{"compound": "monoclinic HfO2", "space_group": "P21/c", "system": "rhodium-on-hafnium substitution, in its lowest form at each charge", "method": "DD-r2SCAN", "remark": "not checked against measurements", "(0/-) charge transition level above the VBM [eV]": 2.21, "pressure coefficient of ε(0/-1) − EV [meV/GPa]": 20, "d[EC − ε(0/-1)]/dP [meV/GPa]": -13}